Simulation summary

- Hf3Nb2N5 [R-3m], -1% uniaxial strain along [1-100]: r2SCAN meta-GGA density of states within about 0.2 eV of the Fermi level 0.333 states/eV per atom, energy relative to the unstrained cell 1.398 meV/atom, uniaxial stress, positive in tension -3.874 GPa